DFT results

monoclinic HgZnSSe(010) slab in Pm, monoclinic, 14.1 Å thin film; DFT (PBEsol); valence band maximum below the vacuum level 5.52 eV
orthorhombic Si4C3Ge(100) slab in Pmn2_1, orthorhombic, 8.0 Å thin film; v2-sregTM; valence band maximum below the vacuum level 4.91 eV
monoclinic In5NP3As(010) slab in Cm, monoclinic, 6.1 Å thin film; MS1; valence band maximum below the vacuum level 5.21 eV
HfTiSe4 in C2/m, sheet, 2 layers; HSE12 (remark: doubtful: this k-mesh is coarse for a metal); valence band maximum below the vacuum level 5.95 eV
monoclinic Y4N2S2Se(010) slab in C2/m, monoclinic, 7.6 Å thin film; HISS; valence band maximum below the vacuum level 5.35 eV
tetragonal In2Al3Sb5(100) slab in I-4m2, tetragonal, 6.7 Å thin film; HISS; valence band maximum below the vacuum level 5.29 eV
CdZn4Te5 in I-4, (100) surface, 4.9 Å film; WC; valence band maximum below the vacuum level 5.21 eV
ZnO in Pnma, (100) surface, 8.5 Å film; HSE06 hybrid DFT; valence band maximum below the vacuum level 6.70 eV; vs experiment: ZnO (P63mc): ionisation energy 7.4 eV